DFT results

| crystal | symmetry | system | functional | remark | result |
|---|---|---|---|---|---|
| indium mononitride | P63mc, hexagonal | (0001) intrinsic stacking fault with ...ABABCBCB... stacking, under 3% tensile strain along the plane's normal, counting the work against that constant stress | LDA on r2SCAN geometries | not checked against measurements | planar fault energy 24.8 mJ/m² |
| indium monophosphide | P63mc, hexagonal | (0001) extrinsic stacking fault | r²SCAN | not checked against measurements | planar fault energy -32.0 mJ/m²; unrelaxed fault energy -31.4 mJ/m² |
| carborundum | F-43m, cubic | three-layer twin on (111), both faces together | PBEsol on r2SCAN geometries | not checked against measurements | planar fault energy -27.2 mJ/m² |
| deformation stacking fault I2 on the (0001) basal plane of a random hexagonal close-packed Ru0.917Pt0.083 alloy | - | without segregation | PBEsol on r2SCAN geometries | the same calculation in r2SCAN missed its lab check | excess energy of the fault per unit area 511 mJ/m² |
| random fcc Cu0.833Al0.167 alloy with an intrinsic stacking fault on (111) | - | without segregation | r²SCAN | this method missed its lab check | excess energy of the fault per unit area -14.6 mJ/m² |
| aluminium antimonide | F-43m, cubic | (110) APB, with 10×10²⁰ free electrons per cm³ | PBEsol on r2SCAN geometries | not checked against measurements | planar fault energy 363 mJ/m² |
| the I2 stacking fault on (0001) in a random wurtzite Ga0.75Sc0.25N alloy | - | without segregation | HSE06 on r2SCAN geometries | the same calculation in r2SCAN missed its lab check | excess energy of the fault per unit area 211 mJ/m² |
| GaAs | F-43m | antiphase boundary on (110), after sliding sideways from the ideal structure, with 10×10²⁰ free holes per cm³ | PBEsol on r2SCAN geometries | not checked against measurements | planar fault energy 358 mJ/m² |
| hafnium(III) nitride | Fm-3m, cubic | anion-centered coherent twin boundary (CTB) on (111) | r²SCAN | not checked against measurements | planar fault energy 998 mJ/m² |
| rhenium | P63/mmc, hexagonal | CTB on (10-12) | PBEsol on r2SCAN geometries | not checked against measurements | planar fault energy 715 mJ/m² |
| yttrium | P63/mmc, hexagonal | CTB on (10-11) | LDA on r2SCAN geometries | not checked against measurements | planar fault energy 45.2 mJ/m² |
| the intrinsic stacking fault on (111) in a random fcc Ir0.5Pt0.5 alloy | - | without segregation | r²SCAN | this method missed its lab check | excess energy of the fault per unit area 381 mJ/m² |
| gallium mononitride | P63mc, hexagonal | (0001) I2 intrinsic stacking fault, with 2×10²⁰ free electrons per cm³ | PBEsol on r2SCAN geometries | not checked against measurements | planar fault energy 39.5 mJ/m² |
| cadmium monosulfide | P63mc, hexagonal | (0001) intrinsic stacking fault with ...ABABCBCB... stacking, under 3% compressive strain along the plane's normal, counting the work against that constant stress | r²SCAN | not checked against measurements | planar fault energy 7.6 mJ/m² |
| the intrinsic stacking fault on (111) in a random diamond-cubic Si0.5Ge0.5 alloy | - | without segregation | PBEsol on r2SCAN geometries | the same calculation in r2SCAN missed its lab check | excess energy of the fault per unit area 47.1 mJ/m² |
| CuAu | P4/mmm, tetragonal | (111) APB, with a shift of 1/2[10-1] | r²SCAN | this method missed its lab check | planar fault energy 70.5 mJ/m² |